Calculated properties

Formula & Space group & Method & Theoretical bandgap [eV] \\
\hline
tetragonal GeRb$_2$Se$_4$Zn & P4/nbm, #125 & HSE03 & 2.2 \\